DFT results

Formula, System, Functional, Remark, Core-level C 1s binding-energy shift (relative to C bonded to 3 H and N in gaseous Sb(NMe2)3) [eV]
OH-terminated α-cristobalite SiO2(101) bearing 4.9 single Si–OH groups per square nanometer, "C atom (in C6H19N3Sb; bonded to 3 H and N; C-N 1.45 Å; one of 4 alike) of reacted Sb(NMe2)3 (turned into C6H19N3Sb (with H from the slab, on O)), coverage 0.61 per nm²", HSE06 ΔSCF on r2SCAN+rVV10 geometries, "not checked against measurements; other products may be lower; less sure, as electrons probably drifted into a level that the hole pulls down", 0.26